Calculated properties

r2SCAN+rVV10 run on ThTeS (space group Pnma) finished: heat of formation = -1.98 eV atom⁻¹
DFT-r2SCAN run on Ca₂Pd₂Sn (space group Fdd2) finished: heat of formation = -0.81 eV atom⁻¹
DFT-r2SCAN run on Ce₄PdTl₁₂ (space group Im3̄m) finished: heat of formation = -0.35 eV atom⁻¹
DFT-r2SCAN run on LiAg₂H₃S₃ (space group Cm) finished: heat of formation = -0.35 eV atom⁻¹
DFT-r2SCAN run on Rh2AlGe2 (space group P-3m1) finished: heat of formation = -0.56 eV atom⁻¹
DFT-r2SCAN run on LaAuCdP₂ (space group P3m1) finished: heat of formation = -0.85 eV atom⁻¹
DFT-r2SCAN run on LuCuAs2 (space group P4/nmm) finished: heat of formation = -0.84 eV atom⁻¹
r2SCAN+rVV10 run on CsSn₂Cl₅ (space group I4/mcm) finished: heat of formation = -1.55 eV atom⁻¹
r2SCAN+rVV10 run on NaScH₄ (space group P4/mmm) finished: heat of formation = -0.41 eV atom⁻¹
DFT-r2SCAN run on VBe4C3 (space group R-3m) finished: heat of formation = -0.33 eV atom⁻¹
DFT-PBEsol run on Nb₂Pd (space group Fmmm) finished: heat of formation = -0.25 eV atom⁻¹
DFT-r2SCAN run on KLiMg₃O₄ (space group Cm) finished: heat of formation = -2.46 eV atom⁻¹
DFT-r2SCAN run on tetragonal sodium thioantimonate (space group P4̄2₁c) finished: heat of formation = -0.94 eV atom⁻¹
DFT-r2SCAN run on Ga₂GeTe (space group P4̄m2) finished: heat of formation = -0.23 eV atom⁻¹
r2SCAN+rVV10 run on CaY₂PPo₂ (space group P3̄m1) finished: heat of formation = -1.61 eV atom⁻¹
DFT-HSE06 run on PbBeGeO₄ (space group I4̄) finished: heat of formation = -1.86 eV atom⁻¹